DFT results

When orthorhombic Nb2WSiGe (space group Pmc21) is calculated with revTPSS (remark: doubtful: it includes the strain energy of another functional's geometry), the ΔE_mix vs. P4/mbm Nb2WSi2 and P4/mbm Nb2WGe2 is 1.634 meV per atom.